DFT results

We ran DFT-r2SCAN on vanadium substituting for Mo in NiMoP [Pnma] (1 in 8) (remark: doubtful: it includes the strain energy of another functional's geometry) and found that its energy of substitution is -0.87 eV. When Sn5Ge4Si7 [Pm] is calculated with WC, the calculated energy gap between occupied and unoccupied states is 0.000 eV. When Nb substituting for Sn in ilmenite-type calcium metastannate (1 in 8) is calculated with optB86b-vdW, the total spin magnetic moment of the cell is 0.924 μ_B and the largest local magnetic moment (spin contribution) is 0.526 μ_B. We ran DFT-PBEsol on the (110) surface plane of Zr2ScMg [P4mm] (8.9 Å film) and found that its density of states within about 0.2 eV of the Fermi energy is 1.445 states/eV per atom. We ran HSE06+D3(BJ) on a neutral Ta interstitial in TaZrS4 [P2/m] (24-atom cell) and found that its density of states within about 0.4 eV of the Fermi energy is 0.379 states/eV per atom. We ran DFT-PBEsol on a neutral Te-on-Pd antisite (site 4 of 4) in Pd9Ni2Te [P4/mmm] (24-atom cell) (remark: doubtful) and found that its total spin magnetic moment of the cell is 3.492 μ_B. When the (110) surface of MoRh2Al [P4/mmm] (4.0 Å film) is calculated with r²SCAN+D3(BJ)+SOC, the density of states within about 0.2 eV of the Fermi energy is 1.017 states/eV per atom. We ran DFT-PBEsol on Co substituting for Ta (6-fold site) in TaN [P-62m] (1 in 18) and found that its density of states within about 0.4 eV of the Fermi energy is 0.182 states/eV per atom. When a neutral Cr vacancy in CrFe2GaC [P4/mmm] (30-atom cell) is calculated with DFT-r2SCAN, the density of states within about 0.4 eV of the Fermi energy is 0.649 states/eV per atom, the spin polarization near E_F is -32.33 %, the total spin magnetic moment of the cell is 37.29 μ_B and the largest local magnetic moment (spin contribution) is 2.297 μ_B. We ran HSE12s on the (10-10) surface plane of Al6MnSi2 [P-62m] (11.8 Å film) and found that its calculated bandgap energy is 0.00 eV. When the (101) surface plane of MgBa [P4/mmm] (12.1 Å film) is calculated with DFT (LDA), the density of states within about 0.2 eV of the Fermi energy is 0.857 states/eV per atom. When Hf3TiV2Ta4C10 [Pm] is calculated with DFT-r2SCAN, the cell volume per atom is 11.0 Å³ per atom.